Calculated properties

At the DFT (r2SCAN) level, trigonal Ba3SeS2 (space group P-3m1) shows a CBM effective mass of 0.45 m_e.

At the DFT (r2SCAN) level, YZrNi2H6 (space group Amm2) shows a theoretical band gap E_g of 0.0 eV.

According to DFT (r2SCAN), triclinic ordered NaAu4In0.5Al3.5 (space group P1) has an average volume per atom of 21 Å³ per atom.

At the DFT (r2SCAN) level, Ag2CdZn (space group P4/mmm) (wavelength: 633, thickness: 10) shows a minimum plasma frequency over polarization directions of 8.18 eV, a 633 nm reflectivity of 71 %, a LSPR quality factor −ε′/ε″ (λ = 633 nm) of 1.05, a lightness L* of 85, an a* (redness/greenness) of 3 and a colour coordinate b* of 2.

At the hybrid DFT (HSE06) level, rhombohedral CsLiPb2Te3 (space group R3m) shows a theoretical minimum direct energy gap of 2.05 eV.

According to DFT (PBEsol), tetragonal Ti2Tc (space group I4/mmm) has a calculated density of 7.03 g/cc and a density of states at the Fermi energy of 1.40 per eV per atom.

At the r2SCAN+rVV10 level, RbBr2 (space group C2/m) shows a calculated density of 3.94 g/cc, an E_hull (compound itself excluded from the hull) of 39 meV/atom and an atomisation energy per atom of 2.60 eV/atom.

At the DFT (r2SCAN) level, rhombohedral RhBO3 (space group R-3c) shows an average volume per atom of 9 Å³ per atom.